DFT results

Task: estimate the r²SCAN+rVV10 result for the band of the symmetric C-H stretch of CH3 bonded to Al (one mode per cell) at the reacting site before the step AlMe2* → AlMe* + Me* (earlier: AlMe3 monomer dissociates at its bond to Me) on Ru(0001) (clean) (1.0 nm² cell) (remark: one Me had left the Al atom beforehand, which the equation doesn't show; other bonds also changed, which the equation doesn't show).
Answer: average length of the stretching bonds 1.095 Å and k_∥ (Cartesian, interatomic, along the bond) 30.0 eV/Å²

Task: estimate the optB88-vdW//rev-vdW-DF2 result for the reaction HCOOH* → COOH* + H* on Mo(321) precovered with 1.8 acac per nm² (1.67 nm² cell, acac: acetylacetonate) (remark: the same calculation in rev-vdW-DF2 missed its lab check on clean surfaces' barriers; the layer has a lower arrangement that the search missed; the clean surface's cell may differ in width).
Answer: change in transition-state energy from the clean surface, with both energies relative to the gas -0.10 eV

Task: estimate the LAK on r²SCAN geometries result for an In atom (bonded to 6 O at 2.08 to 2.41 Å) (the lower in coupling of 2 such) in In-Zn-O in the amorphous phase (In:Zn at. ratio 2:1) (defect-free, quenched sample 7) (remark: such values missed their lab check, which had only other elements; a learned potential made the glass).
Answer: ¹¹⁵In nuclear quadrupole coupling constant (C_Q) -326 MHz

Q: What does LAK ΔSCF on r²SCAN geometries give for a Ga atom (neighbours O at 1.83, 1.86 and 1.88 Å; H at 1.56 Å; nearest metal Ga at 2.93 Å; 1.56 Å from the defect) at an O vacancy holding one H (charge -1; as H on metal; the missing O was bonded to 1 In, 2 Ga and 1 Zn; nearest metals Ga at 1.5 Å, Zn at 1.7 Å, In at 2.4 Å, Ga at 2.5 Å and Ga at 2.9 Å) in a-InGaZnO₄ (remark: not checked against measurements; a learned potential made the glass; it may ionize in a larger cell; metals trap two of the electrons, and in HSE06 such forms are almost never as stable as charge +1; without the cell's charged background, about 0.2 eV higher per unit of positive charge)?
A: The XPS chemical shift ΔE_b of the Ga 2p level relative to its mean in the defect-free film is -0.67 eV.

Task: estimate the HSE06 result for a Ga dangling bond with N_3 back-bonding and an added Br, near the SiO₂/GaN interface on the polar faces (0.7 Å into the GaN from interface 1, the Ga face, (0001), of GaN against SiO2) (remark: one site in one model; a metastable level; a lower structure may be missing; the passivant also bonds to other atoms; the passivant doesn't stay bonded at the defect; the defect moves or rebonds away from this site; a nearby site is lower; a lower state of another sort isn't counted; this method missed its lab check).
Answer: Fermi level position above the GaN VBM where the stable charge state changes between +1 and 0 0.48 eV

Q: What does PBEsol (partly with r²SCAN force constants) + T-matrix and Boltzmann transport give for As on Zn's site in ZnTe (space group F-43m) (charge +1, no free-carrier scattering, 1e20 defects/cm³) (remark: the same calculation in r2SCAN missed its lab check on dopants that give free carriers; the defect's scattering is probably a little low; from a small supercell, whose images affect the defect strongly)?
A: The lattice contribution to thermal conductivity at 300 K including boundary scattering with L_b = 20 nm is 2.32 W/m·K, the lattice contribution to thermal conductivity at 300 K including boundary scattering with L_b = 100 nm is 4.22 W/m·K and the lattice contribution to thermal conductivity at 300 K including boundary scattering with L_b = 1000 nm is 6.82 W/m·K.

Q: What does PBEsol on r²SCAN+rVV10 geometries give for the bottom Mo(110) / wurtzite Al₀.₆₇Sc₀.₃₃N (0001) / top W(110) capacitor at short circuit (8 cation planes thick, ordered alloy with zigzag chains of the rarer cation, bcc Mo and bcc W strained to fit the film, abrupt single-domain model, polarized away from the top interface) (remark: not checked against measurements)?
A: The out-of-plane E-field in the film (negative if depolarizing) is 2.4 MV/cm.

Q: What does r²SCAN on r²SCAN+rVV10 geometries give for a surface Al atom (bonded to F and 3 N; 1.7 Å below the adsorbate-free surface's top heavy atom) beside intact adsorbed HNMe2 on AlN (0001) face with adsorbed fluorine (F/top-layer Al atomic ratio = 0.75) (coverage 1.00 per nm²) (remark: the slab has an unscreened polarization field; a bond of the surface opens)?
A: The ground-state Bader charge of Al is 2.43 e and the Bader charge on core-ionised Al, counting the hole's positive charge is 2.77 e.

Q: What does r²SCAN on HSE06 geometries give for a Fe atom occupying a Ge lattice site in tetragonal GeO₂ (charge -1, spin 5/2, about D2h symmetry, nucleus: O with 3 Ge at 1.87 to 1.90 Å, 4.44 Å from the atom with the most spin, mean of 8 alike) (remark: in a test radical the isotropic part was over 25% off the all-electron value)?
A: The ¹⁷O A_iso is -0.50 MHz and the anisotropic part b of the ¹⁷O hyperfine interaction (A∥ = a_iso + 2b) is -0.27 MHz.

Task: estimate the HSE06 result for a Ti–O defect pair (Ti_Hf–Oᵢ) in monoclinic HfO₂ (space group P2₁/c, monoclinic) (charge -1, spin 1/2, about C1 symmetry, nucleus: Hf with 8 O at 2.06 to 2.31 Å, 2.18 Å from the atom with the most spin) (remark: this charge is never the stable one; the isotropic part lacks core polarization).
Answer: isotropic hyperfine coupling constant of ¹⁷⁷Hf -20.6 MHz and ¹⁷⁷Hf dipolar HFC A_dip (A∥ = A_iso + 2A_dip) -0.72 MHz

Task: estimate the optB86b-vdW on r²SCAN geometries result for a Be atom occupying an Al lattice site in Al1 Ru1 (space group Pm3̄m, cubic) (remark: not checked against measurements).
Answer: solution energy of Be relative to bulk Be and bulk Al 1.37 eV

Q: What does r2SCAN give for Al1 Co1 (space group Pm3̄m, cubic) (in uniaxial strain normal to (110), lateral lattice held) (remark: run without spin, though a magnetic state lies lower at the highest stress; past the first instability in r2SCAN)?
A: The length of the most stretched Co–Al bond at 15% tensile strain is 2.692 Å, the length of the most stretched Co–Al bond at 18% tensile strain is 2.743 Å, the length of the most stretched Co–Al bond at 21% tensile strain is 2.794 Å, the length of the most stretched Co–Al bond at 24% tensile strain is 2.846 Å, the length of the most stretched Co–Al bond at 27% tensile strain is 2.898 Å and the length of the most stretched Co–Al bond at 30% tensile strain is 2.951 Å.

Q: What does PBEsol on HSE06 geometries give for a Mg–Cu defect pair (Mg_Al–Cuᵢ) in α-Al₂O₃ (charge -1, spin 1/2, about C3 symmetry, nucleus: O with 4 Al at 1.85 to 1.98 Å, 3.39 Å from the atom with the most spin, mean of 3 alike) (remark: this charge is never the stable one)?
A: The ¹⁷O A_iso is -12.6 MHz, the anisotropic part b of the ¹⁷O hyperfine interaction (A∥ = a_iso + 2b) is -0.35 MHz, the ¹⁷O NQCC is 2.44 MHz and the Voronoi spin population of the atom is 0.005 electrons.

Q: What does DD-r²SCAN give for a C atom occupying an O lattice site in hexagonal La₂O₃ (net spin 1 μB at charge +1 and 2 μB at charge 0, in a metastable form at charge 0) (remark: one charge is never the lowest (negative U); from an extrapolated curve; such barriers missed their lab check, and real ones can be far lower)?
A: The classical e⁻ capture barrier (CCD curve crossing, q_initial = +1) is 0.00 eV and the non-radiative electron-capture barrier by Marcus theory, starting from charge state +1 is 0.00 eV.

Q: What does LAK ΔSCF on r²SCAN geometries give for an O atom (neighbours Ga at 1.91 Å (which has 4 O), In at 2.25 Å (5 O), In at 2.26 Å (5 O), In at 2.53 Å (6 O); 3.18 Å from the defect) at an O vacancy (charge +2; the missing O was bonded to 2 In and 2 Ga; nearest metals Ga at 2.3 Å, In at 2.3 Å, Ga at 2.4 Å, In at 2.6 Å and Ga at 3.4 Å) in In-Ga-O in the amorphous phase (In:Ga at. ratio 3:1) (remark: not checked against measurements; a learned potential made the glass; includes a lasting rearrangement of the glass; without the cell's charged background, about 0.2 eV higher per unit of positive charge)?
A: The XPS chemical shift ΔE_b of the O 1s level relative to its mean in the defect-free film is 0.83 eV.

Task: estimate the TASK on r²SCAN geometries result for F-43m AlAs containing 6.8×10²⁰ cm⁻³ of Cd_Al defects (3.12% of Al sites) (periodic array of neutral dopants, at the undoped r2SCAN lattice, no spin-orbit coupling) (remark: the same calculation in HSE06 missed its lab check; the mass is rough, as the band is strongly mixed).
Answer: optical effective mass of holes m*_opt 0.582 m₀ and bare free-carrier plasmon energy 1.27 eV